Computed values

With HSE06@PBE, we obtain for the (010) surface of Ga6PAs5 [Cm] (18.2 Å film) a calculated bandgap of 1.5 eV.
Calculations on the (11-20) surface of CdHgSeTe [P3m1] (8.8 Å film) with r²SCAN yield an EA of 4.2 eV.
Calculations on a bismuth dopant on a tellurium site (Bi(Te)) (next to 3 Cd and 1 Mg) in trigonal ordered Mg0.5Cd0.5Te [No. 156] (substitution level 1/18) with PBE yield a max. atomic spin moment m_s of 0.210 μB.
With SCAN, we obtain for a tungsten dopant on a zirconium site (W(Zr)) in trigonal VZrHfN3 [No. 156] (substitution level 1/4) (remark: doubtful: the cells may differ in a second way, such as a distortion that only some of them made, so their differences needn't come from the stated change) a density of electronic states g(E) within roughly 0.4 eV on either side of the Fermi level of 0.314 states/eV per atom.
Calculations on the (010) surface of Na2MnCl4 [Pbam] (11.8 Å film) with PBEsol yield a mean nearest-neighbor separation of 2.542 Å, a film thickness measured between the outermost atomic centers of 10.43 Å and a shortest interatomic contact of 2.400 Å.
Calculations on an α-quartz SiO2(0001) slab [No. 152] (9.1 Å thick film) with LDA yield a calculated bandgap of 3.8 eV. Experiment gives bulk SiO2 (quartz, P3121) a band gap of 9.0 eV (approximate).
With PBE, we obtain for cubic ordered Zn0.75Cd0.25O [No. 215] a cell volume per atom of 13 Å^3/atom.
With LDA, we obtain for a neutral O vacancy in LiTi2O4 [I41/amd] (28-atom cell) a density of electronic states g(E) within roughly 0.4 eV on either side of the Fermi level of 0.405 states/eV per atom.
With HSE06, we obtain for a neutral Pb vacancy in Pb2ZrTiO6 [P4mm] (30-atom cell) a calculated largest gap near E_F of 2.339 eV and a calculated E_LUMO − E_HOMO of 1.486 eV.
With LDA, we obtain for the (010) surface of Ru2SnSeS2 [Pc] (6.0 Å film) an electron work function of 4.6 eV.
With PET-OMAD-S (machine-learned potential), we obtain for a trigonal Al2NP(11-20) slab [No. 156] (6.9 Å thick film) a surface energy σ of 0.5 J m⁻².
Calculations on a tetragonal SnSrP(110) slab [No. 129] (9.2 Å thick film) with PBEsol yield a density of electronic states g(E) within roughly 0.2 eV on either side of the Fermi level of 0.237 states/eV per atom.
With PBEsol, we obtain for a germanium dopant on a beryllium site (Ge(Be)) (site 5 of 10) in monoclinic MnHfBe24 [No. 12] (substitution level 1/24) (remark: doubtful: it includes the strain energy of another functional's geometry) an energy of substitution of 0.7 eV.
Calculations on SnSi3S4Se4 [P1] with r²SCAN yield a calculated bandgap of 2.1 eV.
Calculations on an indium dopant on a lead site (In(Pb)) in matlockite (PbFCl) [No. 129] (biaxial ε_∥ = -1.5% on (001), 12.5% In) with mBJ yield a M_tot per cell of 1 μB and a max. atomic spin moment m_s of 0.604 μB.
Calculations on a hexagonal SnCu3(0001) slab [No. 194] (8.6 Å thick film) with r²SCAN+D3(BJ) yield a calculated bandgap of 0.0 eV. In experiments on bulk SnCu3 (phase not stated), the band gap is 0 eV (a metal, no gap).
With PBE, we obtain for a tetragonal FeMnV2(110) slab [No. 123] (4.0 Å thick film) (remark: doubtful) a calculated bandgap of 0.0 eV.
Calculations on a sheet of AlBN2 with TPSS (remark: doubtful: the cell and its end members may not have kept one structure) yield an E_mix (reference: BN and AlN sheets of the same type) of 289.5 meV per atom.
Calculations on an orthorhombic WCoP(100) slab [No. 62] (11.6 Å thick film) with PBE yield a surface energy σ of 2.8 J m⁻².
Calculations on a sheet of MoSSe with PBEsol (remark: doubtful) yield an ionization potential (IP) of 5.3 eV.
Calculations on an orthorhombic Cu2GeSe3(010) slab (11.9 Å thick film) with PET-MAD-S 1.6 (machine-learned potential) yield a surface energy σ of 0.3 J m⁻².
With CHGNet 0.3.0 (machine-learned potential), we obtain for monoclinic MoW2Si6 [No. 12] a cell volume per atom of 14 Å^3/atom.
Calculations on a trigonal AlBNP(11-20) slab [No. 156] (7.9 Å thick film) with MS2 (remark: doubtful: it includes the strain energy of another functional's geometry) yield a surface energy σ of 1.4 J m⁻².
With AM05, we obtain for a rhombohedral Al2O3(11-20) slab [No. 160] (4.5 Å thick film) an ionization potential (IP) of 6.4 eV.